Computed values

AsS4Y (P-1)
functional: r2SCAN+rVV10
electron mass within layers: 0.64 m_e
electron density of states mass: 1.6 m_e
effective density of conduction states at 300 K: 5.3e+19 per cm³
distance to the next conduction band: 0.61 eV
hole mass: 2.0 m_e
hole mass within layers: 1.7 m_e

H3ILiN (Cmc21)
functional: r2SCAN+rVV10
electron mass within layers: 0.42 m_e
electron density of states mass: 0.39 m_e
effective density of conduction states at 300 K: 6.1e+18 per cm³
distance to the next conduction band: 0.80 eV
hole mass: 2.5 m_e
hole mass within layers: 1.8 m_e

ZnSeO3·H2O (P21/c)
functional: r2SCAN+rVV10
electron mass within layers: 4.3 m_e
electron density of states mass: 6.1 m_e
effective density of conduction states at 300 K: 3.7e+20 per cm³
distance to the next conduction band: 0.00 eV
hole mass: 2.7 m_e
hole mass within layers: 3.5 m_e

F4O2Zn2 (Cm)
functional: r2SCAN+rVV10
electron mass within layers: 4.4 m_e
electron density of states mass: 7.3 m_e
effective density of conduction states at 300 K: 4.9e+20 per cm³
distance to the next conduction band of its spin: 0.29 eV
hole mass: 11 m_e
hole mass within layers: 7.5 m_e

F3OV (P21/c)
functional: r2SCAN+rVV10
electron mass within layers: 39 m_e
electron density of states mass: 25 m_e
effective density of conduction states at 300 K: 3.1e+21 per cm³
distance to the next conduction band: 0.00 eV
hole mass: 18 m_e
hole mass within layers: 18 m_e

Cl8Ge2NaSc (P-1)
functional: r2SCAN+rVV10
electron mass within layers: 2.0 m_e
electron density of states mass: 2.9 m_e
effective density of conduction states at 300 K: 1.3e+20 per cm³
distance to the next conduction band: 0.12 eV
hole mass: 1.5 m_e
hole mass within layers: 2.0 m_e

GeLiScSe3 (P21/m)
functional: r2SCAN+rVV10
electron mass within layers: 0.61 m_e
electron density of states mass: 2.4 m_e
effective density of conduction states at 300 K: 9.4e+19 per cm³
distance to the next conduction band: 0.16 eV
hole mass: 1.2 m_e
hole mass within layers: 1.3 m_e

ReTe2 (P-1)
functional: r2SCAN+rVV10
electron mass within layers: 0.87 m_e
electron density of states mass: 1.7 m_e
effective density of conduction states at 300 K: 5.6e+19 per cm³
distance to the next conduction band: 0.26 eV
hole mass: 0.78 m_e
hole mass within layers: 1.1 m_e

Nd2NI3 (C2/m)
functional: r2SCAN+rVV10
electron mass within layers: 1.1 m_e
electron density of states mass: 1.2 m_e
effective density of conduction states at 300 K: 3.2e+19 per cm³
distance to the next conduction band: 1.23 eV
hole mass: 2.1 m_e
hole mass within layers: 1.5 m_e

CuO8Tc2 (P-1)
functional: r2SCAN+rVV10
electron mass within layers: 8.3 m_e
electron density of states mass: 19 m_e
effective density of conduction states at 300 K: 2.1e+21 per cm³
distance to the next conduction band of its spin: 1.20 eV
hole mass: 14 m_e
hole mass within layers: 14 m_e

H3KO6Se2 (P21/c)
functional: r2SCAN+rVV10
electron mass within layers: 2.2 m_e
electron density of states mass: 3.6 m_e
effective density of conduction states at 300 K: 1.7e+20 per cm³
distance to the next conduction band: 0.00 eV
hole mass: 10 m_e
hole mass within layers: 8.3 m_e

Br2IRh (C2/m)
functional: r2SCAN+rVV10
electron mass within layers: 2.1 m_e
electron density of states mass: 5.6 m_e
effective density of conduction states at 300 K: 3.3e+20 per cm³
distance to the next conduction band: 0.00 eV
hole mass: 1.6 m_e
hole mass within layers: 1.5 m_e

C10H8CdCl2N2 (Pban)
functional: r2SCAN+rVV10
electron mass within layers: 3.8 m_e
electron density of states mass: 6.2 m_e
effective density of conduction states at 300 K: 3.9e+20 per cm³
distance to the next conduction band: 0.00 eV
hole mass: 2.5 m_e
hole mass within layers: 1.7 m_e

Ag2MgP2S6 (C2/c)
functional: r2SCAN+rVV10
electron mass within layers: 0.25 m_e
electron density of states mass: 0.99 m_e
effective density of conduction states at 300 K: 2.5e+19 per cm³
distance to the next conduction band: 0.00 eV
hole mass: 1.4 m_e
hole mass within layers: 1.0 m_e

C32H28MnO10 (P-1)
functional: r2SCAN+rVV10
electron mass within layers: 10 m_e
electron density of states mass: 6.8 m_e
effective density of conduction states at 300 K: 4.4e+20 per cm³
distance to the next conduction band of its spin: 0.01 eV
hole density of states mass: 14 m_e
effective density of valence states at 300 K: 1.3e+21 per cm³

RhTe2Br (C2/m)
functional: r2SCAN+rVV10
electron mass within layers: 0.64 m_e
electron density of states mass: 1.7 m_e
effective density of conduction states at 300 K: 5.5e+19 per cm³
distance to the next conduction band: 0.76 eV
hole mass: 0.49 m_e
hole mass within layers: 0.57 m_e